Compound, Symmetry, System, Theory, Remark, Formation energy E_f [eV]
trigonal cesium copper sulfide (CsCu3S2), "P-3m1, No. 164", "neutral Cs vacancy, 36-atom cell, chemical potentials of the pure elements", DFT (PBEsol), -, 3.16
tetragonal intermetallic Fe7Ir, "I4/mmm, No. 139", "neutral Ir vacancy, 32-atom cell, Ir-rich growth conditions", DFT (PBEsol), -, 2.38
rhombohedral intermetallic W7Mo, "R-3m, No. 166", "neutral Mo vacancy, 32-atom cell, Mo-rich growth conditions", r2SCAN meta-GGA, doubtful, 3.42
In8P5Sb3, Pm, "neutral O interstitial, 32-atom cell, from the pure elements", r²SCAN+rVV10, -, -1.85
trigonal TiPtSe3Te, "P3m1, No. 156", "neutral Se vacancy (site 1 of 3), 24-atom cell, chemical potentials of the pure elements", vdW-DF, doubtful: it includes the strain energy of another functional's geometry, 2.60
triclinic Y5SiSe5, "P-1, No. 2", "neutral Y vacancy (site 2 of 3), 33-atom cell, chemical potentials of the pure elements", r2SCAN meta-GGA, -, 3.65
monoclinic potassium silver zirconium sulfide (K2Ag2ZrS4), "C2, No. 5", "neutral Zr-on-Ag antisite defect (site 1 of 2), 36-atom cell, chemical potentials of the pure elements", HSE06 hybrid DFT, doubtful: it includes the strain energy of another functional's geometry, -0.13
monoclinic titanium vanadium oxide (Ti2VO5), "C2/c, No. 15", "neutral O vacancy (next to 3 Ti and 1 V), 32-atom cell, chemical potentials of the pure elements", r²SCAN+D3(BJ), doubtful: it includes the strain energy of another functional's geometry, 5.90
RhPd3Te6, R3, "neutral Te vacancy (site 1 of 2), 30-atom cell, from the pure elements", DFT (PBEsol), -, 1.53
Mg4Au2Sn, R-3m, "neutral Mg-on-Au antisite, 28-atom cell, from the pure elements", AM05, doubtful: it includes the strain energy of another functional's geometry, 1.49
monoclinic Ga6Al2As3Sb5, "Pm, No. 6", "neutral Sb-on-Al antisite defect (next to 3 As and 1 Sb), 32-atom cell, chemical potentials of the pure elements", DFT (PBEsol), -, 1.95
TaNb3C4, Pm-3m, "neutral Nb vacancy, 32-atom cell, from the pure elements", LAK, doubtful: it includes the strain energy of another functional's geometry, 3.71
monoclinic yttrium hafnium nitride (Y5HfN6), "C2/m, No. 12", "neutral Y vacancy (site 3 of 3), 36-atom cell, chemical potentials of the pure elements", OFR2, doubtful: it includes the strain energy of another functional's geometry, 5.41
rhombohedral copper rhodium fluoride (CuRhF6), "R-3, No. 148", "neutral Rh-on-Cu antisite defect, 32-atom cell, chemical potentials of the pure elements", AM05, -, -0.23
monoclinic Rb2Si2Se5, "C2/c, No. 15", "neutral Se vacancy (site 3 of 6), 36-atom cell, chemical potentials of the pure elements", DFT (PBEsol), -, 1.33
Ta3Ni, Pm-3n, "neutral Ta vacancy, 32-atom cell, Ni-rich", HSE06 hybrid DFT, doubtful: it includes the strain energy of another functional's geometry, 2.44